Calculated properties

reaction CH4* → CH3* + H* on Al-terminated RuAl(100) precovered with 5.6 CH3 per nm², 1.07 nm² cell; rev-vdW-DF2 (remark: not checked against measurements; the layer rearranges into a higher form than its reference, and a lower one may exist); reaction energy with each species adsorbed separately: 0.41 eV
*TiNF2 + *H → *TiNF + *HF on the mixed N/Ti-terminated TiN(100) surface; rev-vdW-DF2 (remark: this method missed its lab check; freeing the products takes more than this barrier; a reactant or product has no intact minimum); ΔE‡ from the separately adsorbed reactants: 2.17 eV